Al3 As1 In3 Sb5 (space group P3m1) by LDA → formation energy -0.1 eV/atom
Mg2CdZn2Te5 (space group Imm2) by r²SCAN → formation energy -0.7 eV/atom
Ge1 S1 Se1 (space group P3m1) by PBE+D3(BJ) → formation energy -0.3 eV/atom
CuAu-I ordered In0.5Ga0.5As (space group P-4m2) by PBEsol+SOC → formation energy -0.2 eV/atom
Ge3Ta5C5Sn3 (space group P3m1) by rSCAN (remark: doubtful: it includes the strain energy of another functional's geometry) → formation energy 0.4 eV/atom
SnCd4S4Se (space group I-4m2) by PBE+D3+SOC (remark: doubtful: it includes the strain energy of another functional's geometry) → formation energy -0.6 eV/atom
Cd1 P1 Te3 (space group C2/m) by optB88-vdW → formation energy -0.1 eV/atom
ordered W0.5Mo0.5N (space group P3m1), ordered P3m1 structure with 6% unlike-atom pairs by SCAN (remark: doubtful: it includes the strain energy of another functional's geometry) → formation energy -0.4 eV/atom
Al1 Sc3 (space group P63/mmc) by GGA-PBE → formation energy -0.3 eV/atom
Ni3 Pt1 (space group R-3m) by GGA-PBEsol → formation energy 0.0 eV/atom
Mn1 Os1 Sc1 V1 (space group F-43m) by PBE+rVV10L (remark: doubtful) → formation energy -0.2 eV/atom
TaGeSi (space group Cm) by GGA-PBE → formation energy -0.2 eV/atom
C1 N1 Ta2 (space group C2/m) by TPSS (remark: doubtful: it includes the strain energy of another functional's geometry) → formation energy -0.8 eV/atom
TiNbC2 (space group P4/mmm) by GGA-PBE → formation energy -0.8 eV/atom
Mn3 Ni2 Pt1 Sb3 (space group P3m1) by GGA-PBEsol → formation energy -0.2 eV/atom
B1 indium nitride by LDA → formation energy 0.0 eV/atom; vs observed: InN (wurtzite, P63mc): formation enthalpy = -19.3 kJ/mol
Bi1 Ge2 Sb1 Te5 (space group R3m) by optB88-vdW (remark: doubtful: it includes the strain energy of another functional's geometry) → formation energy -0.1 eV/atom
columbite titanium dioxide by GGA-PBEsol → formation energy -3.2 eV/atom; vs observed: TiO2 (tetragonal (γ)): formation enthalpy = -944 kJ/mol, or -3.26 eV/atom (298 K)
AuO2 (gold dioxide) (space group I41/amd) by LDA → formation energy 0.1 eV/atom
C1 Ge1 Mo1 Sn1 (space group P3m1) by GGA-PBEsol → formation energy 0.8 eV/atom
Ni1 Rh2 Ru1 (space group P3m1) by GGA-PBEsol → formation energy 0.1 eV/atom
Hf1 Nb2 O9 Pb3 (space group P4/mmm) by GGA-PBE → formation energy -2.2 eV/atom
HgS (mercury sulfide) (space group P63mc) by PBEsol+D3(BJ) (remark: doubtful: it includes the strain energy of another functional's geometry) → formation energy -0.2 eV/atom; vs observed: HgS (α (cinnabar), P3121): formation enthalpy = -58.2 kJ/mol, or -0.302 eV/atom (298 K)
Hf1 O9 Pb3 Sn1 Zr1 (space group P3m1) by GGA-PBEsol → formation energy -2.3 eV/atom